DFT results

Within r²SCAN, a (40-1) slab of Th<sub>3</sub>Pd<sub>2</sub>Ge<sub>4</sub> (C2/m, no. 12) is found to have a work function Φ of 3.68 eV.
Within r²SCAN, a (11-22) slab of Hf<sub>5</sub>InSb<sub>3</sub> (P6<sub>3</sub>/mcm, no. 193) is found to have a work function Φ of 4.04 eV.
Within r²SCAN, a (010) slab of NiIrP<sub>6</sub> (Pmmn, no. 59) is found to have a work function Φ of 5.32 eV.
A (01-12) slab of PdAu<sub>2</sub> (P-3m1, no. 164) was studied in r²SCAN, where its work function Φ equals 5.13 eV.